First-principles data

HSE06 on r2SCAN geometries run on GaSb [F-43m], substitutional Mg on the Ga site at the Sb-core 90° Shockley partial, Burgers vector 1/6⟨112⟩, line along ⟨110⟩, glide plane (111), core structure: glide set, with the double-period reconstruction, one defect per 17.3 Å of line (remark: not checked against measurements; an electronic state is unsure) finished: thermodynamically stable defect charge state at the core, midgap Fermi level = -1 e, most stable charge state in the bulk with the Fermi level at mid-gap = -1 e
r2SCAN molecular dynamics run on BN [F-43m], lattice B atom given an initial recoil energy, bonded to 4 N, 184-atom cell at 0 K, kicked along [-1 1 0.2], 43° from pointing at a bonded neighbour, on a line that passes 0.3 Å from the B atom 2.5 Å ahead, one trajectory after a recoil of 117 eV finished: excess potential energy over the defect-free crystal at t = 23.14 fs = 65.34 eV, excess potential energy over the defect-free crystal at t = 33.89 fs = 85.89 eV, excess potential energy over the defect-free crystal at t = 51.09 fs = 78.41 eV, excess potential energy over the defect-free crystal at t = 77.07 fs = 69.66 eV, excess potential energy over the defect-free crystal at t = 114.93 fs = 62.19 eV, excess potential energy over the defect-free crystal at t = 171.02 fs = 53.01 eV
PBE0-D3(BJ)//ωB97X-D3(BJ) run on gas-phase ion-pair formation e⁻ + SeCl(OtBu) → Se(OtBu)⁺ + Cl⁻ + e⁻ (remark: not checked against measurements) finished: 0 K thermochemical threshold energy = 7.30 eV
DFT-LDA run on antipolar o-Hf₀.₅Zr₀.₅O₂ (Pbca) with 18.8% Eu cation substitution compensated by 4.69% vacancies on the O sublattice, stress-free, one quasi-random Hf13Zr13Eu6O61 cell (remark: not checked against measurements; the antipolar phase is strongly distorted; a more distorted form of the stress-free antipolar phase is lower) finished: short lattice constant of the pseudocubic cell = 5.071 angstrom, median of the three pseudocubic lattice parameters = 5.105 angstrom, pseudocubic long-axis length = 5.185 angstrom
r2SCAN + harmonic transition-state theory run on regular O atom near the interface of SiO2 on the polar faces of 4H-SiC, 0.9 Å into the amorphous SiO2 from interface 1, the Si face, (0001), of 4H-SiC against SiO2, total charge +1, reaction: H in a bond of the channel → H on the interface's O (remark: one path at one site in one model; the reactants have a lower arrangement; only H's modes are counted; no tunnelling; not checked against measurements) finished: deuterium kinetic isotope effect (kH/kD) on the forward rate constant at 125 °C = 2.9, deuterium kinetic isotope effect (kH/kD) on the forward rate constant at 400 °C = 2.0
DD-r2SCAN run on sphalerite (ZnS), S_Zn center, net spin 1 μB at charge +1 and 0 μB at charge 0 (remark: such values missed their lab check) finished: 0 K emission peak width (FWHM) for capture of a CBM electron by the +1 charge state = 0.18 eV
HSE06 ΔSCF on r2SCAN+rVV10 geometries run on hydroxylated monoclinic HfO₂(-111) surface (2.3 terminal OH/nm², 2.3 bridging OH/nm²), O atom (in C8H18HfO2; bonded to C and Hf) of the adsorbed product of the step O-H* + O-Hf(OtBu)3* → (O)2Hf(OtBu)2* + tBuOH (earlier: Hf(OtBu)4 binds at O-H and loses OtBu as tBuOH), coverage 0.76 per nm² (remark: its lab check passed, but had no case like this; the product may have lower forms) finished: O 1s binding energy (referenced to the vacuum level of the adsorbate-free surface, calibrated to one measured line) = 536.03 eV, binding energy offset of the oxygen 1s photoemission peak from the substrate's own peak = 0.84 eV
r2SCAN meta-GGA run on a-GaZnO (Ga:Zn = 1:2), O atom (bonded to 1 Ga and 3 Zn at 1.86 to 2.05 Å), defect-free, quenched sample 6 (remark: such values missed their lab check; a learned potential made the glass) finished: ¹⁷O quadrupole coupling constant (C_Q) = -3.14 MHz, electric field gradient asymmetry parameter = 0.32
r2SCAN ΔSCF on r2SCAN+rVV10 geometries run on Ru(0001), with a quarter layer of O in hcp hollows (2×2), Cl atom (bonded to Ga, and to Ru of the surface) of intact adsorbed GaCl3, coverage 0.99 per nm² (remark: its lab check passed, but had no case like this; at best metastable, as a reacted form is lower) finished: Cl 2p3/2 BE (vs. EF, one-point calibration to experiment) = 198.78 eV
HSE06 on r2SCAN+rVV10 geometries run on La/V-substituted TiO₂ with the α-PbO₂ crystal structure (1 Ti-site La and 1 Ti-site V per 16 f.u.), lowest arrangement found, stress-free, space group P1 (remark: not checked against measurements; the α-PbO2-type cell is partly reconstructed; the α-PbO2-type cell's phonons weren't tested) finished: calculated energy band gap = 3.46 eV
r2SCAN+rVV10 run on 6-cation-layer rutile (P42/mnm) GeO₂(110) slab in vacuum, 2×1 cell, bare, doped with 2 Y for Ge and 1 O vacancy per 36 Å² cell, dopants in the second cation layer (remark: not checked against measurements) finished: effective coordination number averaged over Y sites = 6.05, average nearest-neighbor bond length of Y = 2.264 angstrom, ⟨q_Bader⟩ of Y = 2.26 e, nearest-neighbor Y–Y distance = 3.56 angstrom, minimum distance between Y and the oxygen vacancy = 1.23 angstrom, avg. bond-vector change (far from dopants) = 0.01 angstrom
DFT (PBEsol) run on (0001)-oriented β-Si₃N₄ with 6.0 NH₂ and 6.0 NH surface species per nm², band of the Hf-N stretch of N bonded to two C and Hf (one mode per cell) at the reacting site before the step N-Hf(NH2)(NEtMe)2* + NH3 → N-Hf(NH2)2(NEtMe)* + HNEtMe (earlier: Hf(NEtMe)4 binds at N-H and loses NEtMe as HNEtMe, then NH3 replaces the grafted group's NEtMe with NH2, releasing HNEtMe), 1.5 nm² cell (remark: such values missed their lab check in r2SCAN+rVV10; less sure, as it couples to atoms that were held) finished: harm. freq. = 502 cm^-1
r2SCAN meta-GGA run on ZrC [Fm-3m], one O atom captured by the C monovacancy, O next to 6 Zr finished: ħω_min of the three O normal modes (frozen host) = 44 meV, intermediate ħω of the three localized O modes in a rigid host lattice = 44 meV, highest vibrational mode energy ħω of O (host atoms fixed) = 44 meV
r2SCAN+rVV10 run on InGaZnO₄ (amorphous, surface OH: 6.9 nm⁻²), band of the Ga-O stretch of OH bonded to Ga (one mode per cell) at the reacting site before the step O-H* + O-SiH2(NEt2)* → (O)2SiH2* + HNEt2 (earlier: SiH2(NEt2)2 binds at O-H and loses NEt2 as HNEt2), 1.2 nm² cell (remark: not checked against measurements; one small patch, and a learned potential made the glass) finished: surface-normal component of the infrared intensity per cell = 30 km/mol
PBE0-D3(BJ)//ωB97X-D3(BJ) run on the gas-phase ligand exchange TaI5 + SiCl4 → TaClI4 + SiCl3I (remark: not checked against measurements) finished: activation enthalpy ΔH‡ at 298 K for the singlet pathway from isolated reactants = 81.8 kJ mol⁻¹
HSE06 ΔSCF on r2SCAN+rVV10 geometries run on bare (110) face of GaAs, surface As atom (bonded to 3 Ga, and to Mg of the adsorbate; 0.2 Å below the adsorbate-free surface's top heavy atom) beside intact adsorbed MgCp2, coverage 0.74 per nm² (remark: its lab check passed, but had no case like this; partly dissociated, with a bond stretched by over 18%; its calibration, in a metal, may not carry over) finished: As 3d5/2 binding energy (referenced to the vacuum level of the adsorbate-free surface, calibrated to one measured line) = 45.56 eV